DFT results

CuGeO2 (C2/m, no. 12), 3 GPa | LDA | DOS within ~0.2 eV of EF 0.423 states/eV per atom
HfCSi2Te8 (P3m1, no. 156) | PBE+D3(BJ) | V/N 53.7 Å^3/atom